Computed values

formula & space group & system & theory & result \\
\hline
Cd$_{2}$NiCo & P4/mmm & - & r2SCAN & lowest zone-centre optic mode frequency (negative when imaginary) 105.8 cm^-1 \\
Pt$_{2}$B & P6$_{3}$/mmc & +2.25% (0001) biaxial strain & PBEsol & mean density of states in a window of roughly ±0.2 eV centred on E$_{F}$ 0.575 states/eV per atom; ⟨σ$_{∥}$⟩ (tension positive) 7.217 GPa \\